Calculated properties

RPBE ΔSCF on r²SCAN+rVV10 geometries predicts that a surface Ru atom (bonded to 9 Ru, and to Cl of the adsorbate; level with the adsorbate-free surface's top heavy atom; one of 9 alike) beside the adsorbed product of the step MoCl5 → MoCl4* + Cl* on pristine Ru(0001) (coverage 0.99 per nm²) (remark: its lab check passed, but had no case like this; the product may have lower forms) has a core-level Ru 3d5/2 binding energy (from the Fermi level, calibrated to one measured line) of 279.74 eV and a core-level Ru 3d5/2 binding-energy shift (relative to the substrate's own line) of -0.26 eV.